Computed values

With GGA-PBE, we obtain for ordered AlP$_{0.6}$As$_{0.4}$ (R3m) (-1% uniaxial strain along [0001]) a strain energy per atom of 0.938 meV/atom and a uniaxial tensile stress (negative in compression) of -1.371 GPa. With revPBE, we obtain for Pb3CdS4 (Pmmm) (+2% biaxial strain in the (001) plane, other dimensions held) a strain energy per atom of 7.034 meV/atom and an average in-plane normal stress (+ tensile, − compressive) of 2.158 GPa.